reaction Ir(C2H4)2Cp(g) + 2 H2(g) → Ir(s) + 5/6 CpH(g) + 11/6 C2H4(g) + 7/6 CH4(g) by optB88-vdW//rev-vdW-DF2 (remark: this method missed its lab check, putting depositions too far uphill) → electronic reaction energy -1.53 eV, reaction free energy with each gas at 1 bar (200 °C) -2.19 eV, reaction free energy with each gas at 1 bar (300 °C) -2.37 eV, reaction free energy with each gas at 1 bar (400 °C) -2.54 eV
reaction Ni(iPr-amd)2(g) + Al(CH3CH(CH2)CH3)3(g) → NiAl(s) + 2 CH3CH(CH3)NC(CH3)NC(CH3)CH3(g) + 3 CH3C(CH2)CH3(g) + 5/2 H2(g), iPr-amd: N,N'-diisopropylacetamidinate by RPBE//rev-vdW-DF2 (remark: this method missed its lab check, putting depositions too far uphill) → electronic reaction energy 0.19 eV, reaction free energy with each gas at 1 bar (200 °C) -4.70 eV, reaction free energy with each gas at 1 bar (300 °C) -5.56 eV, reaction free energy with each gas at 1 bar (400 °C) -6.42 eV
reaction Pt(CH3)3Cp(g) + 2 HCHO(g) → Pt(s) + 4 C2H2(g) + 2 CO(g) + 5 H2(g) by optB88-vdW//rev-vdW-DF2 (remark: this method missed its lab check, putting depositions too far uphill) → electronic reaction energy 9.16 eV, reaction free energy with each gas at 1 bar (200 °C) 2.74 eV, reaction free energy with each gas at 1 bar (300 °C) 1.65 eV, reaction free energy with each gas at 1 bar (400 °C) 0.56 eV
the reaction MoF5(g) + 27/4 SiH2I2(g) → MoSi2(s) + 1/4 SiF4(g) + 4 SiFI3(g) + 1/2 SiHI3(g) + 13/2 H2(g) by optB88-vdW//rev-vdW-DF2 (remark: this method missed its lab check, putting depositions too far uphill) → electronic reaction energy -6.58 eV, reaction free energy with each gas at 1 bar (200 °C) -7.84 eV, reaction free energy with each gas at 1 bar (300 °C) -8.07 eV, reaction free energy with each gas at 1 bar (400 °C) -8.31 eV
W deposition via W(CO)$_{6}$(g) + 18/5 CH$_{3}$CH(CH$_{3}$)OH(g) → W(s) + 24/5 CH$_{3}$C(CH$_{3}$)O(g) + 12/5 CO$_{2}$(g) by optB88-vdW//rev-vdW-DF2 (remark: this method missed its lab check, putting depositions too far uphill) → electronic reaction energy -0.47 eV, reaction free energy with each gas at 1 bar (200 °C) -2.57 eV, reaction free energy with each gas at 1 bar (300 °C) -2.96 eV, reaction free energy with each gas at 1 bar (400 °C) -3.35 eV
the reaction Ti(N(CH3)2)3Cp(g) + 4 SiH2I2(g) → TiSi2(s) + CpH(g) + 2 SiI4(g) + 3 CH3NCH2(g) + 5 H2(g) by optB88-vdW//rev-vdW-DF2 (remark: this method missed its lab check, putting depositions too far uphill) → electronic reaction energy 4.37 eV, reaction free energy with each gas at 1 bar (200 °C) 0.25 eV, reaction free energy with each gas at 1 bar (300 °C) -0.48 eV, reaction free energy with each gas at 1 bar (400 °C) -1.22 eV
reaction Co(iPr-amd)2(g) + 2 SiH4(g) → CoSi2(s) + 6 C2H4(g) + 4 HCN(g) + 7 H2(g), iPr-amd: N,N'-diisopropylacetamidinate by r²SCAN+rVV10//rev-vdW-DF2 (remark: this method missed its lab check, putting depositions too far uphill) → electronic reaction energy 11.84 eV, reaction free energy with each gas at 1 bar (200 °C) 0.43 eV, reaction free energy with each gas at 1 bar (300 °C) -1.61 eV, reaction free energy with each gas at 1 bar (400 °C) -3.65 eV
the reaction NiCp2(g) + 25/2 O2(g) → Ni(s) + 10 CO2(g) + 5 H2O(g) by rev-vdW-DF2 (remark: this method missed its lab check, putting depositions too far uphill) → electronic reaction energy -53.71 eV, reaction free energy with each gas at 1 bar (200 °C) -53.96 eV, reaction free energy with each gas at 1 bar (300 °C) -54.10 eV, reaction free energy with each gas at 1 bar (400 °C) -54.24 eV
the reaction MoO2(acac)2(g) + 4/3 BH3(g) → Mo(s) + 4/3 BH2OC(CH3)(CHC(CH3)(O))(g) + 10/3 CO(g) + 3 H2(g), acac: acetylacetonate by r²SCAN+rVV10//rev-vdW-DF2 (remark: this method missed its lab check, putting depositions too far uphill) → electronic reaction energy 4.14 eV, reaction free energy with each gas at 1 bar (200 °C) -0.07 eV, reaction free energy with each gas at 1 bar (300 °C) -0.81 eV, reaction free energy with each gas at 1 bar (400 °C) -1.55 eV
the reaction NiCp2(g) + 3 Al(N(CH3)2)3(g) → NiAl3(s) + 9 CH3NCH2(g) + 5 C2H2(g) + 9/2 H2(g) by optB88-vdW//rev-vdW-DF2 (remark: this method missed its lab check, putting depositions too far uphill) → electronic reaction energy 21.11 eV, reaction free energy with each gas at 1 bar (200 °C) 8.38 eV, reaction free energy with each gas at 1 bar (300 °C) 6.14 eV, reaction free energy with each gas at 1 bar (400 °C) 3.88 eV
the reaction CoH(PF3)4(g) + 1/2 H2O2(g) → Co(s) + 4 PF3(g) + H2O(g) by rev-vdW-DF2 (remark: this method missed its lab check, putting depositions too far uphill) → electronic reaction energy 0.37 eV, reaction free energy with each gas at 1 bar (200 °C) -2.52 eV, reaction free energy with each gas at 1 bar (300 °C) -3.08 eV, reaction free energy with each gas at 1 bar (400 °C) -3.62 eV
reaction RuCp2(g) + 15/2 O3(g) → Ru(s) + 10 CO2(g) + 5/2 H2(g) + 5/2 H2O(g) by r²SCAN+rVV10//rev-vdW-DF2 (remark: this method missed its lab check, putting depositions too far uphill) → electronic reaction energy -59.52 eV, reaction free energy with each gas at 1 bar (200 °C) -63.70 eV, reaction free energy with each gas at 1 bar (300 °C) -64.57 eV, reaction free energy with each gas at 1 bar (400 °C) -65.43 eV
reaction 5 Mo(CO)6(g) + 3 SiCl4(g) + 6 H2(g) → Mo5Si3(s) + 30 CO(g) + 12 HCl(g) by optB88-vdW//rev-vdW-DF2 (remark: this method missed its lab check, putting depositions too far uphill) → electronic reaction energy 32.09 eV, reaction free energy with each gas at 1 bar (200 °C) 10.95 eV, reaction free energy with each gas at 1 bar (300 °C) 6.88 eV, reaction free energy with each gas at 1 bar (400 °C) 2.87 eV
reaction Zr(CH3)2Cp2(g) + 2/3 Si3H8(g) → ZrSi2(s) + CpH(g) + 7/2 C2H4(g) + 2/3 H2(g) by r²SCAN+rVV10//rev-vdW-DF2 (remark: this method missed its lab check, putting depositions too far uphill) → electronic reaction energy 1.24 eV, reaction free energy with each gas at 1 bar (200 °C) -0.92 eV, reaction free energy with each gas at 1 bar (300 °C) -1.39 eV, reaction free energy with each gas at 1 bar (400 °C) -1.84 eV
reaction TaCp(CO)4(g) + 2 SiH4(g) → TaSi2(s) + 5/2 C2H4(g) + 4 CO(g) + 3/2 H2(g) by optB88-vdW//rev-vdW-DF2 (remark: this method missed its lab check, putting depositions too far uphill) → electronic reaction energy 2.43 eV, reaction free energy with each gas at 1 bar (200 °C) -0.97 eV, reaction free energy with each gas at 1 bar (300 °C) -1.68 eV, reaction free energy with each gas at 1 bar (400 °C) -2.38 eV
reaction Ni(CO)$_{4}$(g) + 2 Si$_{2}$H$_{6}$(g) → NiSi$_{2}$(s) + 4 CO(g) + 2 H$_{2}$(g) + 2 SiH$_{4}$(g) by rev-vdW-DF2 (remark: this method missed its lab check, putting depositions too far uphill) → electronic reaction energy 1.19 eV, reaction free energy with each gas at 1 bar (200 °C) -1.92 eV, reaction free energy with each gas at 1 bar (300 °C) -2.50 eV, reaction free energy with each gas at 1 bar (400 °C) -3.08 eV
reaction Sc(Me-amd)3(g) + 13/2 Si2Cl6(g) → ScSi(s) + 12 SiCl2(g) + 3 C2H2(g) + 6 HCN(g) + 15 HCl(g), Me-amd: N,N'-dimethylacetamidinate by rev-vdW-DF2 (remark: this method missed its lab check, putting depositions too far uphill) → electronic reaction energy 49.36 eV, reaction free energy with each gas at 1 bar (200 °C) 25.17 eV, reaction free energy with each gas at 1 bar (300 °C) 20.78 eV, reaction free energy with each gas at 1 bar (400 °C) 16.41 eV